Calculations on the 1,3-cyclohexadiene/Cu(111) adsorption system (chd: 1,3-cyclohexadiene) with optB88-vdW//rev-vdW-DF2 (remark: the same calculation in rev-vdW-DF2 missed its lab check) yield an adsorption energy (negative if bound) of -0.75 eV and a formation energy (against CH4(g) and H2(g)) of 5.75 eV.

With DFT-HSE06, we obtain for the Σ35 (513)[11-2] symmetric tilt grain boundary in diamond-cubic Ge (remark: from thin grains and few k-points, so it can be tenths of an eV off) a computed band gap of 1.02 eV, a highest occupied level relative to the bulk valence band maximum of -0.08 eV and a lowest empty level relative to the bulk conduction band minimum of 0.23 eV.

Calculations on a free-standing (001) slab of tetragonal (P42/nmc) ZrO2 with 6 cation layers (indexed with a = 3.6 Å, b = 3.6 Å, c = 5.2 Å, coverage of 2 HCl per 26 Å² on each surface) with one-shot HSE06 on r2SCAN+rVV10 orbitals and geometries (remark: not checked against measurements; sensitive to the arrangement of H) yield a change in ionisation energy from the bare film (from the bulk band edge, mean of both faces) of 1.11 eV.

Calculations on Ga–O bond cleavage by HCl in the gallium silicate cluster model Ga(OH)2(H2O)-OSi(OH)3 in aqueous solution (via initial addition of the incoming ligand to the metal, 1 M etchant as a preformed complex, 3 added explicit waters) with LC-ωPBE-D3(BJ)/SMD//B3LYP-D4 (remark: this method missed its lab check; the change with temperature is unreliable; the metal has fewer neighbors than in many solids, so may react far more easily than its film; the metal may hold too few waters; ωB97M-V's barriers on metals are below measured ones; forms with a further bridge, which can be much lower, were left out) yield a log10 of the Eyring rate per bond in s⁻¹ (80 °C, 1 mol/L of preassociated etchant) of 8.3.

Calculations on H_i near the interfaces of the HfO2/SiO2/Si(001) stack (Δz = 0.2 Å into Si from interface 1 (top (001) face, Si against SiO2), 2 Si bonded in the +1 state, 1 Si in the -1 state) with HISS (remark: one site in one model; the same calculation in HSE06 missed its lab check) yield an effective correlation energy U (charge 0) of 0.45 eV.

With rev-vdW-DF2//r2SCAN+rVV10, we obtain for the etch step HF(g) → F (on 1 Al) + H (on 3 Al) (HF breaking its H-F bond) on Al(111) at zero adsorbate coverage (1.10 nm² slab cell) (remark: not checked against measurements) an activation barrier (from the adsorbed state) of 0.24 eV, a transition-state energy (relative to the separated reactants) of 0.09 eV and a reverse barrier of 1.29 eV.

With DFT-r2SCAN, we obtain for cubic zinc-blende Ga0.75Sc0.25N with 2.08% of the cations substituted by Lu (fully relaxed Ga35Sc12LuN48 supercell, one special quasi-random structure) (remark: not checked against measurements) an energy relative to the wurtzite phase of 56.8 meV per formula unit.

Calculations on the Σ33(118)[1-10] symmetric tilt boundary in a bcc Mo bicrystal with RPBE (remark: not checked against measurements) yield a work of separation of 4.20 J/m².

Calculations on the gas-phase reaction HfCp2Me2 + HF → HfCpMe2F + CpH with r2SCAN-D4//PBE0-D3(BJ) (remark: not checked against measurements) yield a reaction enthalpy at 298 K of -38.9 kJ/mol.

Calculations on a surface O atom (bonded to Si, and to Si of the adsorbate; 0.4 Å below the adsorbate-free surface's top heavy atom) beside the adsorbed product of the step O-H* + Si(OEt)4 → O-Si(OEt)3* + EtOH on hydroxylated α-cristobalite SiO2(101) (single silanols, 4.9 OH/nm²) (coverage 0.61 × 10¹⁴ cm⁻²) with PBEsol ΔSCF on r2SCAN+rVV10 geometries (remark: its lab check passed, but had no case like this; the product may have lower forms) yield a core-level O 1s binding energy (from the vacuum level of the adsorbate-free surface, calibrated to one measured line) of 538.01 eV and a core-level O 1s binding-energy shift (relative to the substrate's own line) of 0.07 eV.

With DFT-r2SCAN, we obtain for an interstitial Ir atom in 4H-SiC (total spin moment of 1 μB in the 0 charge state and 0 μB in the -1 charge state) a mass-weighted displacement ΔQ between the charge states (0/-1) of 2.28 amu^½ Å and a largest displacement of an atom between the charge states (0/-1) of 0.16 Å.

With DFT-r2SCAN, we obtain for Al0.67Sc0.33N (wurtzite), In content 4.17% of cation sites (fully relaxed Al30Sc16In2N48 supercell, one special quasi-random structure) (remark: not checked against measurements) a lattice constant a of 3.280 Å and a lattice constant c of 5.048 Å.

With r2SCAN+rVV10, we obtain for a free-standing (100) film of 6 cation layers cut from tetragonal (P42/nmc) Hf0.5Zr0.5O2 (indexed on a 3.6 × 3.6 × 5.2 Å cell, Hf and Zr in alternate planes, bare) (remark: not checked against measurements; the film left that phase as it relaxed, and what it became depends on the search) an effective coordination number in cation layer 1 (counted from the surface, mean of both faces) of 5.6, an effective coordination number in cation layer 2 (counted from the surface, mean of both faces) of 6.5 and an effective coordination number in cation layer 3 (counted from the surface, mean of both faces) of 6.4.

With scalar-relativistic r2SCAN, we obtain for a free pair of neutral potassium and bismuth atoms (lowest-energy electronic state found) an energy of the next electron configuration found above the lowest (2.2 Å apart) of 0.15 eV, an energy of the next electron configuration found above the lowest (2.4 Å apart) of 0.49 eV, an energy of the next electron configuration found above the lowest (2.6 Å apart) of 0.23 eV, an energy of the next electron configuration found above the lowest (2.8 Å apart) of 0.05 eV and an energy of the next electron configuration found above the lowest (3 Å apart) of 0.24 eV.

With r2SCAN-D4//ωB97X-D3(BJ), we obtain for the gas-phase dissociation SnMe(SiH3) → Sn(SiH3) + CH3 (remark: not checked against measurements) a bond dissociation energy at 0 K of 2.07 eV.

Calculations on a shorted capacitor of polar (Pca21) Hf0.5Zr0.5O2 (001) on Ti-ended TiN(111) and under W(110) (8 cation planes thick, ordered alloy, rock-salt TiN and bcc W strained to fit the film, abrupt single-domain model, polarization counted from cubic fluorite, at the bottom electrode) with PBEsol with a finer k-mesh on r2SCAN+rVV10 geometries (remark: the same calculation in r2SCAN+rVV10 missed its lab check; includes any change in the interface's bonding) yield a change in the electron barrier on polarization switching (pointing away from the electrode minus toward it) of 0.53 eV.

Calculations on fluorinated monoclinic HfO2(001) with a bridging F density of 7.6 nm⁻², after HF adsorption at 0.9 nm⁻² (1.05 nm² slab cell) with r2SCAN+rVV10 (remark: the starting surface has a lower form) yield a highest occupied level of the slab (relative to vacuum) of -8.12 eV and a lowest unoccupied level of the slab (relative to vacuum) of -3.34 eV.

With RPBE, we obtain for Mo substituting for Si at the coincidence interface of tetragonal MoSi2(110) with TiN(001) (one antisite atom per 1.06 nm², matched at 6:12 surface cells, rotated by 1.7°, TiN strained by 2.7% and -3.8%) (remark: the same calculation in r2SCAN missed its lab check; an idealized interface, with no sites tried inside the TiN) a Rice-Wang change in the work of separation per antisite atom (negative if embrittling) (antisite atom on the TiN fracture surface) of 5.66 eV.

With DFT (LDA), we obtain for wurtzite Zn0.67Mg0.33O with Be on 16.7% of the cation sites (stress-free, one quasi-random Zn24Mg16Be8O48 cell) (remark: not checked against measurements) a lattice constant a of 3.117 Å and a lattice constant c of 4.969 Å.

Calculations on a N dopant on an O site in MgO (charge +2, spin 1/2, about C2v symmetry, nucleus: Mg with 5 O at 1.93 to 2.16 Å and 1 N at 1.98 Å, 1.98 Å from the atom with the most spin, mean of 2 alike) with DFT-HSE06 (remark: this charge is never the stable one; the isotropic part lacks core polarization) yield a principal ²⁵Mg hyperfine value (smallest in size) of 1.52 MHz, a principal ²⁵Mg hyperfine value (middle in size) of 2.38 MHz and a principal ²⁵Mg hyperfine value (largest in size) of 2.44 MHz.

Calculations on the gas-phase dissociation butyrolactone → C4H5O2 (SMILES O=C1[CH]CCO1) + H (parent molecule: γ-butyrolactone) with r2SCAN-D4//ωB97X-D3(BJ) (remark: not checked against measurements) yield a bond dissociation energy at 0 K of 3.75 eV.

Calculations on the gas-phase dissociative electron attachment e⁻ + Al(iBu)3 → Al(iBu)2 + iBu⁻ with r2SCAN-D4//ωB97X-D3(BJ) (remark: not checked against measurements) yield a thermochemical threshold energy at 0 K of 3.18 eV.

With harmonic transition-state theory on rev-vdW-DF2, we obtain for the reaction CCO* → C2* + O* on Co(0001) (remark: this method missed its lab check on barriers) a log10 of the forward rate constant in s⁻¹ (200 °C) of -7.4, a log10 of the forward rate constant in s⁻¹ (300 °C) of -4.1, a log10 of the forward rate constant in s⁻¹ (400 °C) of -1.7 and a log10 of the backward rate constant in s⁻¹ (300 °C, per site at unit coverages) of -2.6.

With ωB97X-D3(BJ), we obtain for gaseous Ni(O2CH)⁻ (triplet, anion of: (formato)nickel) (remark: a ground state's spin is unsure) a Ni-O distance (center to ligand) of 2.281 Å and a O-Ni-O angle of 58 degrees.